With PBEsol on HSE06 geometries, we obtain for Hf on Al's site next to interstitial H in wurtzite AlN (space group P63mc) (charge +1, spin 1/2, about Cs symmetry, nucleus: N with 4 Al at 1.89 to 1.90 Å, 2.29 Å from the atom with the most spin) (remark: this charge is never the stable one) an isotropic part of the nitrogen-14 hyperfine tensor of 6.93 MHz, a ¹⁴N anisotropic hyperfine constant b (A∥ = a + 2b) of 3.46 MHz, a quadrupolar coupling constant CQ for nitrogen-14 of -0.08 MHz and a net unpaired spin inside the atomic Voronoi polyhedron of 0.066 electrons.